DFT results

Crystal	Symmetry	System	Functional	Remark	Result
Cd3PbS3Te	P3m1, trigonal	-	SCAN+rVV10	doubtful: it includes the strain energy of another functional's geometry	heat of formation -0.55 eV per atom
PtCoSi	F-43m, cubic	-	HSE06	-	volume per atom 13.4 Å³ per atom
PtPdAgSi	P4mm, tetragonal	-	PBEsol	-	lowest Γ-point phonon frequency excluding acoustic modes (imaginary reported as negative) 70.73 cm^-1; phonon-limited basal-plane resistivity at 300 K 8.822 μΩ cm; e-ph resistivity at 300 K (I ∥ c) 8.048 μΩ cm; e-ph coupling constant 0.261; electron mean free path at 300 K 16.71 nm
Zr2RuZn2	I4/mmm, tetragonal	-	PBEsol	-	c33 183.5 GPa; c44 16.02 GPa; direction-averaged Drude plasma frequency 3.025 eV; unscreened plasma energy in the basal plane 3.269 eV; ħω_p,c 2.463 eV; (ρλ)_avg over directions 18.57 10⁻¹⁶ Ω m²
Sc4Sb3Se	Cmmm, orthorhombic	-	r2SCAN	-	D(E) averaged from about 0.2 eV below to about 0.2 eV above E_F 0.297 states/eV per atom
ordered Ga0.75Al0.25P0.5As0.5	R3m, rhombohedral	under biaxial strain of +3% in the (11-20) plane	HSE06	-	computed minimum direct energy gap 1.486 eV
CdGaAsS	R3m, rhombohedral	-	PBEsol	-	volume per atom 23.6 Å³ per atom
NaZn2AlTe4	I-42m, tetragonal	-	HISS	-	volume per atom 31.1 Å³ per atom
LaScGeO5	C2/c, monoclinic	-	PBEsol	-	ε(0) 24.3
MnRh	Pm-3m, cubic	-	MACE-MPA-0 (machine-learned potential)	-	heat of formation -0.23 eV per atom
WMoN	P4/nmm, tetragonal	-	r²SCAN+SOC	-	D(E) averaged from about 0.2 eV below to about 0.2 eV above E_F 0.397 states/eV per atom
CdSiN2	I-42d, tetragonal	at p = 8 GPa	r2SCAN	without LO-TO splitting	highest optical phonon frequency at Γ 963 cm^-1